DFT results

La4SbO4I (P2/m, No. 10)
functional: r2SCAN+D4
enthalpy of formation: -3.05 eV per atom

Cu2Eu3Se4 (P-1, No. 2)
functional: r²SCAN
enthalpy of formation: -1.60 eV per atom

TlVH (Pmm2, No. 25)
functional: r²SCAN
enthalpy of formation: -0.14 eV per atom

MgPdV2O6 (C2/m)
functional: r2SCAN+U
enthalpy of formation: -2.21 eV per atom

perovskite HfSrS3
functional: r2SCANh
enthalpy of formation: -2.13 eV per atom

CuCa (P21/m, No. 11), spin-unpolarized
functional: r²SCAN
enthalpy of formation: -0.09 eV per atom

La3GaO6 (Cmc21)
functional: r²SCAN
enthalpy of formation: -3.35 eV per atom

LuEr2C2 (P3m1, No. 156)
functional: r²SCAN
enthalpy of formation: -0.49 eV per atom

CoNiCa2N2 (P42/mnm, No. 136)
functional: r²SCAN
enthalpy of formation: -0.73 eV per atom

I-Cu2WS4 (I-42m)
functional: r²SCAN
enthalpy of formation: -0.55 eV per atom

Nb3GaN6 (P21/m, No. 11)
functional: r²SCAN
enthalpy of formation: -0.92 eV per atom

TiNiTe2 (P3m1, No. 156)
functional: r2SCAN+rVV10
enthalpy of formation: -0.74 eV per atom

WTiInN2 (Cmcm, No. 63)
functional: r²SCAN
enthalpy of formation: -0.91 eV per atom

Ru2BaSb2 (I4/mmm, No. 139)
functional: r²SCAN
enthalpy of formation: -0.53 eV per atom

Co2TaB4 (Immm, No. 71)
functional: r²SCAN
enthalpy of formation: -0.48 eV per atom

V3Sb4 (C2/m, No. 12)
functional: r2SCAN+rVV10
enthalpy of formation: -0.18 eV per atom

Li2VMo3N6 (P6322)
functional: r²SCAN
enthalpy of formation: -0.92 eV per atom

rhombohedral Al4C3 (R-3m)
functional: r2SCAN+rVV10
enthalpy of formation: -0.23 eV per atom
observed: formation enthalpy = -209 kJ/mol (298 K)

HfNi3O5 (P-1, No. 2)
functional: r2SCAN+U
enthalpy of formation: -2.08 eV per atom

PtMoO5 (P-1), no spin
functional: r2SCAN+rVV10
enthalpy of formation: -1.46 eV per atom

AlSc2La3O9 (P21/c, No. 14)
functional: r²SCAN
enthalpy of formation: -3.75 eV per atom

Li3MgBiTe (R3m)
functional: r2SCAN+rVV10
enthalpy of formation: -0.83 eV per atom

Ag2GeO3 (Aem2, No. 39)
functional: r²SCAN
enthalpy of formation: -0.86 eV per atom

ScNiCaO4 (P21/c, No. 14)
functional: r2SCAN+U
enthalpy of formation: -2.69 eV per atom

BaMn4As2Te2 (I4/mmm)
functional: r2SCAN+rVV10
enthalpy of formation: -0.80 eV per atom

SrRu2Te5 (Cmcm)
functional: r²SCAN
enthalpy of formation: -0.52 eV per atom

Al2RuSi (P21/c, No. 14)
functional: r²SCAN
enthalpy of formation: -0.37 eV per atom

Zn2MnHf (R3m, No. 160)
functional: r²SCAN
enthalpy of formation: -0.22 eV per atom

Nb3Li2O3 (P2/m, No. 10)
functional: r²SCAN
enthalpy of formation: -1.88 eV per atom

Ni2MoSi2 (P21/m, No. 11)
functional: r²SCAN
enthalpy of formation: -0.43 eV per atom

CoCuRbO2 (Pbcn, No. 60)
functional: r2SCAN+U
enthalpy of formation: -1.10 eV per atom

Cu3MoO6 (P-1)
functional: r²SCAN
enthalpy of formation: -1.26 eV per atom